Calculated properties

Q: What does HSE06 fit to orders give for trigonal LiCdFeF₆ (P3̄1c, trigonal) (transition: Néel)?
A: The Curie-Weiss temperature by the fit to orders in HSE06 is -5 K.

Q: What does HSE06 fit to orders give for monoclinic MnSn(PO₄)₂ (C2/m, monoclinic) (transition: Néel)?
A: The Curie-Weiss temperature by the fit to orders in HSE06 is -7 K.

Q: What does HSE06 fit to orders give for Ni2Ge3O8 (Cmce) (transition: Néel)?
A: The Curie-Weiss temperature by the fit to orders in HSE06 is -7 K.

Task: estimate the HSE06 fit to orders result for monoclinic BaCuB₂O₅ (C2, monoclinic) (transition: Curie).
Answer: Curie-Weiss temperature by the fit to orders in HSE06 3 K

Task: estimate the HSE06 fit to orders result for rhombohedral CuAl₂Cr₃S₈ (R3m, rhombohedral) (transition: Néel).
Answer: Curie-Weiss temperature by the fit to orders in HSE06 75 K

Q: What does HSE06 fit to orders give for monoclinic MgCo₄(TeO₃)₄Cl₂ (C2/c, monoclinic) (transition: Néel)?
A: The Curie-Weiss temperature by the fit to orders in HSE06 is -16 K.

Q: What does HSE06 fit to orders give for tetragonal PrMnO₄ (I4₁/amd, tetragonal) (transition: Néel)?
A: The Curie-Weiss temperature by the fit to orders in HSE06 is -21 K.

Task: estimate the HSE06 fit to orders result for orthorhombic Ca(VO)₂(PO₄)₂ (Fdd2, orthorhombic) (transition: Curie).
Answer: Curie-Weiss temperature by the fit to orders in HSE06 6 K